Simulation summary

In8Te2Se3S3, neutral In-on-Se antisite (site 2 of 3) in a sheet, 32-atom cell by r²SCAN → height between the outermost atoms 6.640 Å, mean outward shift of the defect site's first shell of neighbours -0.274 Å, largest shift of a host atom 0.534 Å